Calculations on a Zn atom (bonded to 4 O at 1.90 to 2.07 Å) in low-density a-InGaZnO$_{4}$ (ρ = 4.75 g/cm³) (defect-free, quenched sample 6) with HSE06 on r2SCAN geometries (remark: such values missed their lab check; a learned potential made the glass) yield a C_Q (e²qQ/h) of ⁶⁷Zn of 23.4 MHz.